DFT results

When Br5 Cl1 K2 W1 (space group I4mm) is calculated with r²SCAN (remark: doubtful), the mean density of states in a window of roughly ±0.4 eV centred on E<sub>F</sub> is 0.773 states/eV per atom. We ran PBEsol on a gallium dopant on a platinum site in PtNiAl<sub>2</sub> (space group I4/mmm) (1 out of 8) and found that its mean density of states in a window of roughly ±0.4 eV centred on E<sub>F</sub> is 0.353 states/eV per atom. We ran LAK on PtAgCu<sub>2</sub> (space group Pmm2) and found that its mean density of states in a window of roughly ±0.4 eV centred on E<sub>F</sub> is 0.342 states/eV per atom. We ran PBE on a calcium dopant on a gadolinium site in GdYSb<sub>2</sub> (space group R-3m) (1 out of 7) and found that its mean density of states in a window of roughly ±0.4 eV centred on E<sub>F</sub> is 0.314 states/eV per atom, its electron spin polarization in an energy window around E<sub>F</sub> is -28.64 %, its net spin magnetisation per cell is 41.75 μ_B and its largest local spin magnetic moment μ<sub>spin</sub> is 6.951 μ_B. We ran PBE on WTiIr<sub>2</sub>O<sub>8</sub> (space group Immm) and found that its mean density of states in a window of roughly ±0.4 eV centred on E<sub>F</sub> is 0.336 states/eV per atom. When an arsenic dopant on a silicon site (site 3 of 4) in ordered Hf<sub>0.25</sub>Zr<sub>0.25</sub>Ti<sub>0.5</sub>Si (space group Pm) (25% As doping) is calculated with PBE, the mean density of states in a window of roughly ±0.4 eV centred on E<sub>F</sub> is 0.475 states/eV per atom. We ran PBE on a tin dopant on a zirconium site in ordered Hf<sub>0.6</sub>Zr<sub>0.4</sub>N (space group C2/m) (1 out of 6) and found that its mean density of states in a window of roughly ±0.4 eV centred on E<sub>F</sub> is 0.295 states/eV per atom. When Co<sub>3</sub>Ir (space group P6<sub>3</sub>/mmc) is calculated with LAK, the mean density of states in a window of roughly ±0.4 eV centred on E<sub>F</sub> is 0.737 states/eV per atom, the electron spin polarization in an energy window around E<sub>F</sub> is -63.89 % and the largest local spin magnetic moment μ<sub>spin</sub> is 2.035 μ_B. When an iron dopant on a nickel site in CaF2-type NiSi<sub>2</sub> (1 out of 16) is calculated with PBEsol (remark: doubtful), the mean density of states in a window of roughly ±0.4 eV centred on E<sub>F</sub> is 0.290 states/eV per atom. We ran SCAN on lithium on a lattice site in hcp Mg (1 out of 36) and found that its mean density of states in a window of roughly ±0.4 eV centred on E<sub>F</sub> is 0.357 states/eV per atom. We ran LDA on RuNi<sub>3</sub>Si<sub>8</sub> (space group Cmmm) and found that its mean density of states in a window of roughly ±0.4 eV centred on E<sub>F</sub> is 0.253 states/eV per atom. When NbZrZn<sub>2</sub> (space group Cmm2) is calculated with PBE, the mean density of states in a window of roughly ±0.4 eV centred on E<sub>F</sub> is 0.711 states/eV per atom. We ran PBE+D3(BJ) on CsBiO<sub>3</sub> (space group Pm-3m) and found that its mean density of states in a window of roughly ±0.4 eV centred on E<sub>F</sub> is 0.572 states/eV per atom. We ran PBEsol+D3 on Bi<sub>2</sub>GaSbTe<sub>6</sub> (space group Cm) and found that its mean density of states in a window of roughly ±0.4 eV centred on E<sub>F</sub> is 0.347 states/eV per atom. When TiNbCo<sub>6</sub> (space group P4/mmm) is calculated with r²SCAN, the mean density of states in a window of roughly ±0.4 eV centred on E<sub>F</sub> is 0.937 states/eV per atom. We ran vdW-DF2 on the neutral manganese vacancy in CaMnSi (space group P4/nmm) (periodic cell with 24 atoms) and found that its mean density of states in a window of roughly ±0.4 eV centred on E<sub>F</sub> is 0.724 states/eV per atom, its electron spin polarization in an energy window around E<sub>F</sub> is -2.39 %, its net spin magnetisation per cell is 10.44 μ_B and its largest local spin magnetic moment μ<sub>spin</sub> is 2.125 μ_B.